First-principles data

r2SCAN gives ZrHf5N6 in P-6m2 (-3% biaxial (0001) strain at constant perpendicular cell length) (remark: doubtful) an energy relative to the unstrained cell of 50.84 meV/atom.
MACE-MPA-0 (machine-learned potential) predicts that Mo2NbCN2 in P3m1 (applied [0001]–[11-20] shear of +1.5%) has an energy relative to the unstrained cell of 0.677 meV/atom and a shear stress of 1.381 GPa.
r2SCAN predicts that delafossite CuTaN2 in R-3m (-2.4% biaxial strain in the (0001) plane) has an energy relative to the unstrained cell of 20.39 meV/atom and a mean in-plane stress, positive in tension of -11.11 GPa.
BLYP predicts that ordered Zr0.5Ti0.5O2 in P2/c (biaxial ε_∥ = +2%, (010) plane) (remark: doubtful: it includes the strain energy of another functional's geometry) has an energy relative to the unstrained cell of -6.243 meV/atom.
revPBE predicts that wurtzite InP (+4.5% uniaxial deformation along [0001]) has an energy relative to the unstrained cell of 16.91 meV/atom and a uniaxial stress, positive in tension of 4.316 GPa.
PBE gives In8AsPSb6 in Imm2 (+0.75% uniaxial strain along [100]) an energy relative to the unstrained cell of 0.304 meV/atom and a uniaxial stress, positive in tension of 0.365 GPa.
MACE-MPA-0 (machine-learned potential) gives Ga4Al3As7 in Cm (-1.2% biaxial strain in the (100) plane) an energy relative to the unstrained cell of 3.192 meV/atom and a mean in-plane stress, positive in tension of -1.837 GPa.
PET-MAD-S 1.6 (machine-learned potential) gives monoclinic VAg3O4 (biaxial ε_∥ = +1.5%, (001) plane) an energy relative to the unstrained cell of 1.219 meV/atom and a mean in-plane stress, positive in tension of 0.835 GPa.
MEAM (force field) gives Ni (biaxial ε_∥ = -0.5%, (111) plane) an energy relative to the unstrained cell of 0.720 meV/atom and a mean in-plane stress, positive in tension of -2.132 GPa.
PBEsol predicts that ordered Sn0.5Ge0.5 in P3m1 (biaxial ε_∥ = +1%, (0001) plane) has an energy relative to the unstrained cell of 1.825 meV/atom and a mean in-plane stress, positive in tension of 1.076 GPa.
SevenNet-l3i5 (machine-learned potential) predicts that VZrP in Pnma (biaxial ε_∥ = -0.5%, (100) plane) has an energy relative to the unstrained cell of 0.627 meV/atom and a mean in-plane stress, positive in tension of -1.317 GPa.
rev-vdW-DF2 predicts that ordered W0.5Mo0.5SSe in P-6m2 (biaxial ε_∥ = +2.4%, (0001) plane) has an energy relative to the unstrained cell of 16.95 meV/atom and a mean in-plane stress, positive in tension of 5.594 GPa.
MACE-MPA-0 (machine-learned potential) gives HfTi3N4 in P4/mmm (+1.5% biaxial strain in the (100) plane) an energy relative to the unstrained cell of 6.589 meV/atom and a mean in-plane stress, positive in tension of 6.771 GPa.
r2SCAN predicts that ordered Sn0.25Ge0.25Si0.5O2 in C2 (biaxial ε_∥ = +1%, (010) plane) has an energy relative to the unstrained cell of 0.079 meV/atom and a mean in-plane stress, positive in tension of 0.389 GPa.
PET-OMat-S (machine-learned potential) predicts that CuAgTi2 in P4mm (biaxial ε_∥ = -0.75%, (001) plane) has an energy relative to the unstrained cell of 0.636 meV/atom and a mean in-plane stress, positive in tension of -0.841 GPa.
PBEsol predicts that a sheet of BiSnSbTe4 (ε_biax = +3% in plane) has an energy relative to the unstrained cell of 12.28 meV/atom and a mean in-plane stress, positive in tension of 2.675 N/m.